| crystal | space group | case | functional | surface energy [J/m²] |
|---|---|---|---|---|
| AgSn2Sb3 (silver tin antimonide) | Cc | (100) surface plane | r2SCAN+rVV10 | 0.57 |